## Pd4Si, (101) thin film, t ≈ 9 Å, outermost Pd atoms replaced with Au
DFT (PBEsol) results
average nearest-neighbor distance: 2.384 angstrom
height difference Δz between the highest and lowest atoms: 8.029 angstrom
first-neighbor distance from a substitutional site to the film's host atoms: 2.430 angstrom

## ordered LuSe0.25S0.75 in Pm-3m
SOGGA results
ΔHf: -1.8 eV per atom

## Ag2TlAsS4 in I222
HISS results
theoretical band gap Eg: 2.1 eV

## Sc2BiO2 (101) surface in I4/mmm, film 7.0 angstroms in thickness
DFT (r2SCAN) results
remark: doubtful
DOS near EF (about ±0.2 eV): 0.205 states/eV per atom

## Zr4CSb2As (11-20) surface in P-3m1, film 3.6 angstroms in thickness
DFT (r2SCAN) results
average nearest-neighbor distance: 2.528 angstrom
film thickness measured between the outermost atomic centers: 3.199 angstrom
closest atom–atom distance: 2.197 angstrom

## Y3GeTe2 in Immm, neutral vacant Te site (Vac_{Te}), 30-site supercell, all Δμ = 0 relative to the elemental phases
hybrid DFT (HSE06) results
remark: doubtful: it includes the strain energy of another functional's geometry
formation energy: 4.1 eV

## Au9CuIn2 in P4/mmm, Hg substituting for Au (site 3 of 4), 1 in 18
DFT (r2SCAN) results
substitution energy E_sub: 0.6 eV

## Hf3PtSe8 in C2/m, neutral H in an interstitial position (H_{i}), 36-site supercell, all Δμ = 0 relative to the elemental phases
r2SCAN+D3(BJ) results
formation energy: 0.8 eV

## SrAgCrSe3 in P21/m, neutral vacant Sr site (Vac_{Sr}), calculated in a cell of 24 atoms
r2SCANh results
remark: doubtful: the moment doesn't fit the electron count, so bands are partly filled on this k-mesh
theoretical widest gap in the density of states around EF: 0.627 eV
theoretical electronic gap between occupied and empty levels: 0.000 eV
total spin moment per cell: 10.5 Bohr magnetons
largest local magnetic moment (spin contribution): 3.320 Bohr magnetons

## beta-MoB2 in R-3m
TM results
DOS near EF (about ±0.4 eV): 0.297 states/eV per atom

## Ag7In6 in R-3m
DFT (r2SCAN) results
ΔHf: 0.0 eV per atom

## CsRbCd2SbAs in P1
MACE-MPA-0 (machine-learned potential) results
ΔHf: -0.4 eV per atom

## MgZrNi2Bi2 in I-42d
hybrid DFT (HSE06) results
theoretical band gap Eg: 0.3 eV

## Hf2TiMo3N6 in P1
DFT (r2SCAN) results
a-axis lattice constant: 5.067 angstrom
cell length b: 5.067 angstrom
c-axis length: 6.404 angstrom

## Ta3W2N5 in Amm2, neutral vacant N site (Vac_{N}) (site 3 of 5), calculated in a cell of 50 atoms
DFT (r2SCAN) results
average displacement of first-nearest-neighbor atoms away from the defect site: -0.012 angstrom
maximum host-atom displacement: 0.039 angstrom

## Zr3Ga5 in Cmcm, Hg on the Ga site (Hg_{Ga}) (site 1 of 3), 1 in every 20 substituted
r2SCAN+SOC results
remark: doubtful: it includes the strain energy of another functional's geometry
substitution energy E_sub: 0.9 eV

## RbPtO6I (11-20) surface in P312, film 5.2 angstroms in thickness
DFT (r2SCAN) results
specific surface energy: 0.8 J m⁻²

## Au12Cu3Zn in P4/mmm, In on the Au site (In_{Au}) (site 3 of 5), dopant: In, 4.17%
DFT (r2SCAN) results
remark: doubtful
DOS near EF (about ±0.4 eV): 0.279 states/eV per atom

## Sr3AuIn3Ge2 in P31m, neutral In-on-Ge antisite defect (In_{Ge}), calculated in a cell of 27 atoms
DFT (PBEsol) results
DOS near EF (about ±0.4 eV): 0.334 states/eV per atom

## ordered Rb1.5K0.5NaBi in P3m1
DFT (r2SCAN) results
a-axis lattice constant: 5.803 angstrom
c-axis length: 11.70 angstrom

## TiAgCuAl in P4mm
DFT (r2SCAN) results
mean atomic volume: 15 Å^3/atom

## Ti3Co2Cu3 in P-62m, (10-10) surface, 11.2 Å film
hybrid DFT (HSE06) results
WF: 3.8 eV

## BeHgZn3Te5 (100) surface in Imm2, film 6.4 angstroms in thickness
hybrid DFT (HSE06) results
theoretical band gap Eg: 1.8 eV

## Mg3Cd5S8 in R3m, neutral Mg vacancy (site 2 of 3), 48-atom cell
DFT (r2SCAN) results
average displacement of first-nearest-neighbor atoms away from the defect site: 0.076 angstrom
maximum host-atom displacement: 0.197 angstrom